## ZnInGaO4 [R3m], N on O's site, site 3a at 0 0 0.1, in the growth that favours it most
r²SCAN with HSE06 band edges results
defect formation energy at mid-gap: 2.06 eV

## hollandite-type KCr$_{4}$O$_{8}$, (001)-oriented surface, KCr$_{4}$O$_{8}$ termination above KCr$_{4}$O$_{8}$
r²SCAN results
vertical relaxation of surface potassium (negative towards the centre of the slab): 0.42 Å
vertical relaxation of surface chromium (negative towards the centre of the slab): -0.15 Å

## Sr$_{3}$V$_{0.5}$P$_{1.5}$O$_{8}$ [R$\bar{3}$m], disordered solid solution
HSE06 results
calculated E$_{g}$^SOC: 5.47 eV

## rhombohedral tetraaluminium tricarbide, Ni$_{Al}$, 6c site (0, 0, 0.29)
HSE06 results
trap level E$_{t}$ − E$_{v}$ (0/-): 0.27 eV
trap depth E$_{c}$ − E$_{t}$ (0/-): 1.89 eV
trap level E$_{t}$ − E$_{v}$ (-/2-): 1.35 eV
trap depth E$_{c}$ − E$_{t}$ (-/2-): 0.81 eV

## RbBiSiS4 [P21/c], (001) surface, ending in Rb over S, from the bulk band edges
r²SCAN+rVV10 results
E$_{vac}$ − E$_{CBM}$: 1.89 eV

## FeB-type HfSi [Pnma], dilute Bi solute
r²SCAN results
remark: it replaces Si
heat of solution ΔH$_{sol}$ at the solubility limit: 2.62 eV
ΔV: 14.8 Å³ per solute atom

## TaI2Cl3 [P-1], Cl vacancy, site 2i at 0.27 0.0 0.25, in equilibrium with the phases into which the crystal would decompose
r²SCAN+rVV10 with HSE06 band edges results
remark: further charges may be stable
defect formation energy at the valence band maximum (q = +1): -0.64 eV
defect formation energy at the valence band maximum (q = 0): 1.00 eV

## CoPd$_{2}$Pt [P4mm], (100)-oriented surface, a half layer of CoPd termination above PdPt
r²SCAN results
surface formation energy: 1.90 J m⁻²

## SrLaGa$_{3}$O$_{7}$ [Cmm2], Si$_{Ga}$, 4d position, fractional coordinates 0.14, 0, 0.48, optimal growth conditions for forming this defect
r²SCAN with HSE06 band edges results
remark: further charges may be stable
defect formation energy at the valence band maximum (q = +1): -3.48 eV
defect formation energy at the valence band maximum (q = -1): 5.79 eV

## SiC, Ni migration by the interstitial mechanism, 3C, charge 0
CCSD(T) embedded in RPA+ results
remark: The region's orbitals weren't clearly set apart from the rest in both structures, so the two regions may not be alike; It changes RPA+ by unusually much, and no larger region or basis confirmed that; this method missed its lab check
energy barrier for migration in three dimensions: 2.84 eV

## ThICl$_{3}$ [C2/m]
r²SCAN+rVV10 results
convex hull distance ΔE$_{hull}$: 41 meV atom⁻¹
crystal binding energy relative to isolated atoms: 4.60 eV/atom
density: 5.06 g/cc
formation energy E$_{f}$ calculated with spin–orbit coupling (SOC): -2.247 eV/atom

## ZnTi$_{0.625}$Ge$_{0.375}$O$_{3}$ [R$\bar{3}$], disordered solid solution
r²SCAN results
mean nearest-neighbor Ti–O bond distance: 1.97 Å
mean nearest-neighbor Ge–O bond distance: 1.91 Å